Simulation summary

At the LAK on r2SCAN geometries level, an O atom (neighbours Ga at 1.88 Å (which has 4 O), In at 2.13 Å (6 O), In at 2.15 Å (5 O); 2.44 Å from the defect) at an O vacancy holding one H (charge +1; as H on metal; the missing O was bonded to 3 In and 1 Zn; nearest metals In at 2.1 Å, In at 2.1 Å, In at 2.5 Å, Zn at 2.7 Å and Ga at 3.1 Å) in amorphous InGaZnO4 (cooled at 3 K/ps) (remark: such values missed their lab check; a learned potential made the glass) shows a ¹⁷O C_Q of 4.87 MHz and a η_Q of 0.66.